Computed values

rev-vdW-DF2//r²SCAN+rVV10 run on bare α-quartz SiO2(0001) closed by siloxane bridges, etch step (*O)2SiF2 + HF(g) + H2O(g) → (*O)SiF3 + *OH + H2O(g) (HF breaking the Si-O back bond, with H2O as the proton's relay; once the site has reacted with 2 HF), 1.44 nm² cell (remark: r2SCAN+rVV10 missed its lab check on barriers) finished: activation energy Ea with respect to the adsorbed reactant state = 0.29 eV, transition-state energy relative to the separated reactants = -0.52 eV, reverse activation energy relative to the adsorbed products = 0.40 eV
LAK on r²SCAN geometries run on amorphous Ga-Zn-O with Ga:Zn = 1:2, Zn atom (bonded to 4 O; 3.88 Å from the defect) at interstitial H (charge -1; as H on metal; nearest metals Zn at 1.6 Å, Zn at 1.8 Å, Ga at 3.2 Å, Ga at 3.4 Å and Zn at 3.5 Å) (remark: such values missed their lab check; a learned potential made the glass; usually not the lowest form at this charge; includes a lasting rearrangement of the glass; the sign means little, as η is near 1) finished: ⁶⁷Zn quadrupolar coupling constant C_Q = 11.6 MHz
r²SCAN+rVV10 run on chlorinated monoclinic HfO2(-111), with 9.2 Cl per nm², top Hf atom (originally bonded to 4 O and 3 Cl) carrying 4 tfac (the surface has 4 Cl fewer; tfac = trifluoroacetylacetonate), 1.31 nm² cell (remark: crowded by its periodic images; includes the strain of a crowded layer) finished: Bader charge q of the hafnium atom = 2.81 e, total ligand charge from Bader analysis = -2.84 e, distance the Hf atom is displaced outwards = 5.82 Å, Nb(Hf–surface), remaining = 0
TASK run on S on O's site near the interface of amorphous HfO2 on monolayer MoS2, 5.5 Å into the amorphous HfO2 from interface 2, at a site bonded to 3 Hf (remark: one site in one model; not converged with the cell's size; its depth differs with its charge; the same calculation in HSE06 missed its lab check) finished: ε(+4/+2) − E_VBM (monolayer MoS2) = 1.03 eV, ε(+2/0) − E_VBM (monolayer MoS2) = 1.55 eV
r²SCAN+rVV10 run on hydroxylated TiO2 (anatase) (001), 4.7 terminal OH/nm^2, reaction O-H* + Zr(NMe2)4 → O-Zr(NMe2)3* + HNMe2 (first ligand exchange), 1.28 nm² cell (remark: other bonds change too) finished: ΔZPE of reaction (separated reactants → separated products) = 0.06 eV
r²SCAN+rVV10 run on clean (110) surface of molybdenum, gain peak (mostly the umbrella of CH3 bonded to N) in the infrared difference spectrum (after less before, reacting groups only, field normal to the surface, 20 cm-1 line width) of the step NMe2* → NMe* + CH3* (earlier: NMe2 is adsorbed alone), 1.1 nm² cell (remark: not checked against measurements; the product may have lower forms) finished: ΔIIR gained per cell (equal-height single line) = 2.7 km/mol
r²SCAN run on gallium(III) phosphide, Te_P defect, in its lowest form at each charge (remark: not checked against measurements) finished: relaxation volume of the defect with charge +1, electron chemical potential at the VBM = 16.6 Å3, ΔV_rel (q = +1, EF = EC) = 13.6 Å3, formation energy shift per percent of tensile biaxial (001) strain, q = +1, at EF = EV = -105 meV/%, strain coefficient of the formation energy for uniaxial stress along [110], tension positive, charge state q = +1, EF = VBM = -51 meV/%
RPBE run on Ta_Ru at the Σ3 (111)[1-10] STGB in CsCl-type RuAl, one solute atom per 0.62 nm² (remark: not checked against measurements; the fracture surfaces are metastable) finished: Rice-Wang change in cleavage work per impurity atom (negative when embrittling), impurity left in place on cleavage = -0.47 eV
r²SCAN+rVV10//rev-vdW-DF2 run on H2O2* → 2 OH* on CH2CHCH2-precovered Ir(111) (2.9 CH2CHCH2/nm²), 1.03 nm² cell (remark: the same calculation in rev-vdW-DF2 missed its lab check on clean surfaces' barriers) finished: activation energy (Ea) relative to the adsorbed reactant state = 0.06 eV, reverse barrier referenced to the products adsorbed separately = 3.03 eV
r²SCAN run on N dangling bond backed by two Si in which O replaces the N, near the interface of Si2N2O on Si(001), 4.6 Å into the amorphous Si2N2O from interface 1 (remark: one site in one model; shallow levels aren't counted) finished: defect charge stable across the Si bandgap = 0.00 e
PBEsol + non-self-consistent spin-orbit coupling on rescaled r²SCAN geometries run on OsSi (space group Pm-3m) (remark: not checked against measurements) finished: bulk Sharvin conductance per unit area in the [1-10] direction at 300 K = 0.342 ×10¹⁵ S/m²
r²SCAN run on amorphous 4:1:1 indium-gallium-zinc oxide, Ga atom (bonded to 4 O; 3.95 Å from the defect) at an O vacancy (charge 0; the missing O was bonded to 2 In, 1 Ga and 1 Zn; nearest metals Zn at 1.7 Å, Ga at 2.0 Å, In at 2.4 Å, In at 2.6 Å and Ga at 3.2 Å) (remark: not checked against measurements; a learned potential made the glass; with the core hole its sign may differ) finished: initial-state Ga 1s core-level shift (CLS) from the mean Ga binding energy in the defect-free film = 0.02 eV, ΔEB(Ga 1s, initial state) with respect to the same site in the defect-free cell = 0.15 eV
r²SCAN+rVV10 run on Hf0.5Zr0.5O2 in the tetragonal P42/nmc phase with 6.25% yttrium and 3.12% tungsten substitution on the cation sublattice, stress-free, one quasi-random Zr15Hf14Y2WO64 cell finished: average effective coordination number of W = 4.5, mean bond length around W = 1.854 Å, average effective coordination number of O = 3.3, mean bond length around O = 2.136 Å
r²SCAN run on amorphous 5:1:6 indium-gallium-zinc oxide, O atom (bonded to 1 In and 3 Zn; 3.89 Å from the defect) at an O vacancy holding one H (charge -1; as H on metal; the missing O was bonded to 4 In; nearest metals In at 1.5 Å, In at 2.1 Å, In at 2.2 Å, In at 2.5 Å and Zn at 3.7 Å) (remark: not checked against measurements; a learned potential made the glass; it may ionize in a larger cell; metals trap two of the electrons, and in HSE06 such forms are almost never as stable as charge +1; without the cell's charged background, about 0.2 eV higher per unit of positive charge; with the core hole its sign may differ) finished: initial-state O 1s core-level shift (CLS) from the mean O binding energy in the defect-free film = 0.01 eV, ΔEB(O 1s, initial state) with respect to the same site in the defect-free cell = -0.10 eV
HSE06 run on beta-gallia, nearest-neighbor Zn_Ga–Cl_O pair, charge +1, spin 1/2, on the Ga site with 4 O at a mean 1.84 Å and the O site with 3 Ga at a mean 1.91 Å, about C1 symmetry, nucleus: Cl with 1 Zn at 2.31 Å and 2 Ga at 2.35 to 2.37 Å, part of the defect, 3.18 Å from the atom with the most spin (remark: the isotropic part lacks core polarization; in a test radical the isotropic part was over 25% off the all-electron value) finished: smallest-magnitude principal value of the ³⁵Cl hyperfine tensor = -1.50 MHz, ³⁵Cl A-tensor eigenvalue with the middle absolute value = -1.52 MHz, largest-magnitude principal value of the ³⁵Cl hyperfine tensor = 1.63 MHz
r²SCAN run on θ-Al2O3 (space group C2/m), C on O's site next to a vacancy of O, in the lowest form on its migration path (remark: a rival form or path lies close; not checked against measurements) finished: relaxation volume of the defect with charge -2, electron chemical potential at the VBM = 8.7 Å3, ΔV_rel (q = -2, EF = EC) = -5.7 Å3
RPBE//rev-vdW-DF2 run on adsorbed HBr on the Mo–Si-terminated t-MoSi2(110) surface (t = tetragonal) (remark: the same calculation in rev-vdW-DF2 missed its lab check) finished: adsorption energy E_ads (negative = bound) = -0.11 eV
rev-vdW-DF2//r²SCAN+rVV10 run on initially bare CoSi2(111), ending in a Si-Co-Si trilayer, after adsorbing 8.2 S per nm², 1.10 nm² cell (remark: a rebuilt layer, which a real surface needn't reach) finished: Φ = 5.30 eV, work function shift with respect to the unmodified surface = 0.00 eV
PBEsol on r²SCAN geometries run on hafnium diboride (space group P6/mmm, #191), Na_Hf defect, rich limits set by the pure elements or spontaneous vacancies, ignoring other compounds (remark: not checked against measurements; may not be converged with the cell's size) finished: dissolution energy of Na from bulk Na (Hf-rich) = 4.31 eV, dissolution energy of Na from bulk Na (B-rich) = 1.08 eV
RPBE//r²SCAN+rVV10 run on hydrogen-terminated germanium (110) with one Ge-H bond per top-layer atom, etch step (*Ge)(*GeH)GeBr2 → the surface without it + GeBr2(g) (GeBr2 leaving; once the site has reacted with 1 HBr), 1.36 nm² cell (remark: r2SCAN+rVV10 missed its lab check on barriers) finished: energy barrier = 0.24 eV, reverse activation energy relative to the adsorbed products = 1.01 eV, largest forward energy span between any two states of the reaction profile, including desorption = 0.24 eV
RPBE//rev-vdW-DF2 run on reaction Ni(iPr-amd)* + H* → Ni* + HiPr-amd* on Al-terminated Ni2Al3(10-11), HiPr-amd: N,N'-diisopropylacetamidine, iPr-amd: N,N'-diisopropylacetamidinate finished: ETS − EIS, with the reactants adsorbed separately as the initial state = 1.80 eV
r²SCAN on r²SCAN+rVV10 geometries run on 2H-WS2 (space group P63/mmc) with Mn replacing 4.17% of the W atoms (7.7×10²⁰ cm⁻³), bulk layered crystal, periodic array of neutral dopants, at the undoped r2SCAN+rVV10 lattice, site symmetry mm2, no spin-orbit coupling (remark: not checked against measurements; another form is close in energy, and other methods may prefer it) finished: conduction valley energy at k = K + 0.25(H − K) relative to the CBM in the undoped host = 0.169 eV, change on doping of the conduction-band valley energy at 0.25 from K to H relative to EC = -0.045 eV
r²SCAN+rVV10 run on a-InGaZnO4 functionalized with OH at 6.9 groups/nm², N atom (bonded to H, C and Si, and to Ga of the surface) of intact adsorbed SiH2(NHtBu)2, coverage 0.43 per nm² (remark: one small patch, and a learned potential made the glass; the surface is metastable, as it has a lower form; a bond of the surface opens) finished: d_N-H = 1.02 Å, d_N-C = 1.52 Å, d_N-Si = 1.95 Å, N–Ga bond length to the surface = 1.98 Å, vertical position with respect to the top non-H surface atom prior to adsorption = 0.8 Å
ωB97M-V/SMD//B3LYP-D4 with no outer waters run on [Hf(C6H5O7)(H2O)5]⁺ in aqueous solution, square antiprismatic, singlet, ligand bound by 1 alcohol O and 2 carboxyl O, protonated at carboxyl O; ligand, in any protonation state: citrate finished: IAO net charge q(Hf) = 1.77 e, ligand IAO charge, citrate = -1.85 e, mean q_IAO per H₂O ligand = 0.22 e, most positive IAO partial charge among the hydrogen atoms = 0.449 e
HSE06 on r²SCAN geometries run on amorphous In-Ga-Zn oxide (In:Ga:Zn = 2:3:1), Zn atom (bonded to 4 O; 3.60 Å from the defect) at an O vacancy (charge 0; the missing O was bonded to 3 In; nearest metals In at 1.8 Å, In at 2.0 Å, In at 2.5 Å, Zn at 3.4 Å and Ga at 3.5 Å) (remark: such values missed their lab check; a learned potential made the glass) finished: ⁶⁷Zn quadrupolar coupling constant C_Q = 17.7 MHz
PBEsol on r²SCAN geometries run on dipalladium silicide (space group P-62m, #189), vacancy-assisted Re migration, on Pd's site, paired with a vacancy of Pd, rich limits set by the pure elements or spontaneous vacancies, ignoring other compounds (remark: the same calculation in r2SCAN missed its lab check; diffusion in real samples may be far faster) finished: Pd-rich activation energy for diffusion via equilibrium vacancies = 3.05 eV, Si-rich activation energy for diffusion via equilibrium vacancies = 1.90 eV
harmonic transition-state theory on RPBE//rev-vdW-DF2 run on Ti(CH3)Cl3* + AlH3* → Ti(CH3)Cl2* + AlH3Cl* on Al3Ti(110) (Al termination) finished: base-10 logarithm of the per-site forward rate constant in s⁻¹ at 200 °C and unit coverages = 4.3, base-10 logarithm of the per-site forward rate constant in s⁻¹ at 300 °C and unit coverages = 5.8, base-10 logarithm of the per-site forward rate constant in s⁻¹ at 400 °C and unit coverages = 6.9, log10 of the reverse rate constant in s⁻¹ at 300 °C, per site at unit coverages = 6.1
PBEsol ΔSCF on r²SCAN+rVV10 geometries run on clean (110) surface of tantalum, C atom (in C8H13Pt; bonded to H, 2 C and Pt, and to Ta of the surface) of reacted Pt(MeCp)Me3 (split into C8H13Pt (on Ta) and CH3 (on Ta)), coverage 0.81 per nm² (remark: not checked against measurements; other products may be lower) finished: core-level C 1s binding-energy shift (relative to C bonded to H, 2 C and Pt in gaseous Pt(MeCp)Me3, a mean over 2 such atoms, after adding the adsorbate-free surface's work function) = -1.00 eV
HSE06 on r²SCAN geometries run on amorphous In-Ga oxide (In:Ga = 1:1), O atom (bonded to 1 In and 2 Ga; 3.84 Å from the defect) at interstitial H (charge -1; as a hydroxyl; nearest metals Ga at 2.4 Å, Ga at 2.6 Å, Ga at 2.6 Å, In at 2.7 Å and In at 3.4 Å) (remark: such values missed their lab check; a learned potential made the glass; metals trap two of the electrons, and in HSE06 such forms are almost never as stable as charge +1) finished: C_Q (e²qQ/h) of ¹⁷O = 5.09 MHz
HSE06 run on trigonal yttrium oxide fluoride, Ni_i defect (remark: a lower state may be missing; less sure for a partly filled d or f shell; a charge may not be stable; the carriers may be the host's own; the host's gap may be too narrow; this method missed its lab check) finished: (4+/3+) defect level above the top of the valence band = 0.18 eV, (4+/3+) defect level below the bottom of the conduction band = 6.46 eV
r²SCAN+rVV10 run on a shorted capacitor of monoclinic (P21/c) Hf0.5Zr0.5O2 (001) between O-ended RuO2(100) electrodes, 8 cation planes thick, ordered alloy, clamped to the polar phase's lattice, twofold axis a along the polar phase's long axis, rutile RuO2 strained to fit the film, abrupt single-domain model (remark: not checked against measurements) finished: out-of-plane polarization Pz of the film's central structure, evaluated at zero field with cubic fluorite as the reference = 0.0 μC/cm², electric flux density at the center of the film = 0.0 μC/cm², mid-film strain along the film normal, referenced to bulk with identical in-plane lattice constants = 0.3 %
HSE06+rVV10 on r²SCAN+rVV10 geometries run on single Cd atom on free-standing monolayer 1H-WSe2 with one Se of the top layer substituted by O (remark: not checked against measurements) finished: energy barrier for penetration through the sheet from above, measured from the landing site = 5.53 eV, through-sheet diffusion barrier from below, starting at the landing site = 5.34 eV